{"formula": "Au2GeLa2Pd4", "sg": "No. 139", "xc": "r²SCAN", "states at Fermi level with spin-orbit coupling [per eV per atom]": 0.40}
{"formula": "V3MnIr6", "sg": "P21/m", "xc": "r²SCAN", "states at Fermi level with spin-orbit coupling [per eV per atom]": 0.57, "cohesive energy with spin-orbit coupling [eV/atom]": 6.06}
{"formula": "Mg5Pd2Pt", "sg": "No. 55", "xc": "r²SCAN", "states at Fermi level with spin-orbit coupling [per eV per atom]": 0.28}
{"formula": "OSb2Sc4", "sg": "No. 139", "xc": "r²SCAN", "states at Fermi level with spin-orbit coupling [per eV per atom]": 0.53}
{"formula": "HfCoRh2", "sg": "P4/mmm", "xc": "r²SCAN", "states at Fermi level with spin-orbit coupling [per eV per atom]": 0.49, "cohesive energy with spin-orbit coupling [eV/atom]": 5.91}
{"formula": "HfRu2Sc", "sg": "No. 225", "xc": "r²SCAN", "states at Fermi level with spin-orbit coupling [per eV per atom]": 0.44, "cohesive energy with spin-orbit coupling [eV/atom]": 6.33}
{"formula": "BaCu4Sn2", "sg": "I4/mcm", "xc": "r²SCAN", "states at Fermi level with spin-orbit coupling [per eV per atom]": 0.33}
{"formula": "Y3AgAl3Sn2", "sg": "P-62m", "xc": "r²SCAN", "states at Fermi level with spin-orbit coupling [per eV per atom]": 0.38}